CsO2 (Immm, no. 71) was studied in HSE06+D3 (remark: the magnetic order is undecided), where its magnetic moment per atom equals 0.33 μ_B/atom.